First-principles data

HSE06 gives Co2P2SeS [P2_1] an enthalpy of mixing ΔH_mix from the P213 end members CoPSe and CoPS of 14.79 meV per atom.